DFT results

| Crystal | Case | Theory | Remark | Result |
|---|---|---|---|---|
| reaction Ir(MeCp)(cod)* → Ir(cyclo[C(CH2)CHCHCHCH])(cod)* + H* on Ir(211) precovered with 7.7 NH per nm² | 1.82 nm² cell, cod: 1,5-cyclooctadiene | harmonic transition-state theory on rev-vdW-DF2 | this method missed its lab check on clean surfaces' barriers; may be too fast, as any rise to the separated fragments isn't counted | log10(k_f/s⁻¹) at 200 °C -1.1; log10(k_f/s⁻¹) at 300 °C 1.3; log10(k_f/s⁻¹) at 400 °C 3.0; log10(reaction probability per collision from the gas) at 300 °C, site blocking by the layer ignored -8.1 |
| the reaction Ru(CH2CHCH2)2(cod)* → Ru(CH2CHCH2)(CH2CHCH)(cod)* + H* on Ru(0001) precovered with 1.9 CH2CHCH2 per nm² | 1.59 nm² cell, cod: 1,5-cyclooctadiene | harmonic transition-state theory on optB88-vdW//rev-vdW-DF2 | the same calculation in rev-vdW-DF2 missed its lab check on clean surfaces' barriers; may be too fast, as any rise to the separated fragments isn't counted | log10(k_f/s⁻¹) at 200 °C 11.3; log10(k_f/s⁻¹) at 300 °C 11.6; log10(k_f/s⁻¹) at 400 °C 11.8 |
| BH2OC(CH3)(CHC(CH3)(O))* → BH2* + acac* on Mo(111) | acac: acetylacetonate | harmonic transition-state theory on r2SCAN+rVV10//rev-vdW-DF2 | the same calculation in rev-vdW-DF2 missed its lab check on barriers; a lower, chelated state may have been missed | log10(k_f/s⁻¹) at 200 °C 9.0; log10(k_f/s⁻¹) at 300 °C 9.6; log10(k_f/s⁻¹) at 400 °C 10.1 |
| reaction Rh(Me-amd)(CO)2* → Rh(Me-amd)(CO)* + CO* on Rh(111) precovered with 10.2 H per nm² | 1.57 nm² cell, Me-amd: N,N'-dimethylacetamidinate | harmonic transition-state theory on RPBE//rev-vdW-DF2 | a ligand is bound by another atom than usual; may be too fast, as any rise to the separated fragments isn't counted | log10(k_f/s⁻¹) at 200 °C 11.5; log10(k_f/s⁻¹) at 300 °C 11.7; log10(k_f/s⁻¹) at 400 °C 11.9 |